According to r2SCAN meta-GGA, SrNi₂Bi₂ [No. 139] has a volume of 23 Å³ per atom. At the r2SCAN meta-GGA level, Rb2Mg5P4 [Cmcm] shows a nearest neighbours (Mg–P) of 2.55 Å and a nearest neighbours (Rb–P) of 3.42 Å.